First-principles data

Task: estimate the PBEsol result for a Si-for-As substitution (SiAs) in Sc8CAs3S3 (space group R-3m, No. 166) (on 1 of 6 sublattice sites).
Answer: energy of substitution 1.6 eV

Q: What does PBEsol give for a S-for-O substitution (SO) (1-fold site) in RbInMo2O8 (rubidium indium molybdate) (space group P-3m1, No. 164) (on 1 of 24 sublattice sites)?
A: The energy of substitution is 2.2 eV.

Task: estimate the HSE06 result for a P-for-N substitution (PN) (next to 6 Ta) in Ta2MoN3 (space group P-6m2, No. 187) (on 1 of 12 sublattice sites).
Answer: energy of substitution 3.0 eV

Q: What does LDA give for a Ni-for-Mg substitution (NiMg) in Mg3N2 (trimagnesium dinitride) (space group Ia-3, No. 206) (on 1 of 24 sublattice sites) (remark: doubtful: it includes the strain energy of another functional's geometry)?
A: The energy of substitution is 3.4 eV.